Calculated properties

Task: estimate the r²SCAN+DMFT at 600 K with J = 0.5 eV and a fixed double counting, paramagnetic, with an assumed rate for phonons result for Mn3Co4Ga (I4/mmm) (j: 0.5, double counting: fixed, bands: r2scan, kelvin: 600).
Answer: paramagnet's resistivity at 600 K by DMFT 89 μΩ cm and paramagnet's Seebeck coefficient at 600 K by DMFT -12 μV/K

Task: estimate the r²SCAN+DMFT at 600 K with J = 1.1 eV and a fixed double counting, paramagnetic, with an assumed rate for phonons result for C15 LuFe2 (Fd-3m) (j: 1.1, double counting: fixed, bands: r2scan, kelvin: 600).
Answer: paramagnet's resistivity at 600 K by DMFT 127 μΩ cm

Task: estimate the r²SCAN+DMFT at 600 K with J = 0.2 eV and a fixed double counting, paramagnetic, with an assumed rate for phonons result for Heusler Co2FeSi (j: 0.2, double counting: fixed, bands: r2scan, kelvin: 600).
Answer: paramagnet's resistivity at 600 K by DMFT 82 μΩ cm

Task: estimate the r²SCAN+DMFT at 600 K with J = 1.3 eV and a fixed double counting, paramagnetic, with an assumed rate for phonons result for Fe2Si (P-3m1) (j: 1.3, double counting: fixed, bands: r2scan, kelvin: 600).
Answer: paramagnet's resistivity at 600 K by DMFT 254 μΩ cm and paramagnet's Seebeck coefficient at 600 K by DMFT 10.4 μV/K

Task: estimate the r²SCAN+DMFT at 600 K with J = 0.68 eV and a fixed double counting, paramagnetic, with an assumed rate for phonons result for Fe5Ga3 (I4/mmm) (j: 0.68, double counting: fixed, bands: r2scan, kelvin: 600).
Answer: paramagnet's resistivity at 600 K by DMFT 112 μΩ cm and paramagnet's Seebeck coefficient at 600 K by DMFT 13 μV/K

Q: What does r²SCAN+DMFT at 600 K, paramagnetic, with an assumed rate for phonons give for MnPtZn2 (Fm-3m) (double counting: following, bands: r2scan, kelvin: 600)?
A: The paramagnet's resistivity at 600 K by DMFT is 94 μΩ cm and the paramagnet's Seebeck coefficient at 600 K by DMFT is 11 μV/K.

Q: What does r²SCAN+DMFT at 600 K with J = 0.4 eV and a fixed double counting, paramagnetic, with an assumed rate for phonons give for NdFe2Ge2 (I4/mmm) (j: 0.4, double counting: fixed, bands: r2scan, kelvin: 600) (remark: with mostly assumed scattering)?
A: The paramagnet's resistivity at 600 K by DMFT is 83 μΩ cm.

Q: What does r²SCAN+DMFT at 600 K with J = 0.7 eV and a fixed double counting, paramagnetic, with an assumed rate for phonons give for alpha′-FeCo (j: 0.7, double counting: fixed, bands: r2scan, kelvin: 600)?
A: The paramagnet's resistivity at 600 K by DMFT is 64.3 μΩ cm and the paramagnet's Seebeck coefficient at 600 K by DMFT is -6 μV/K.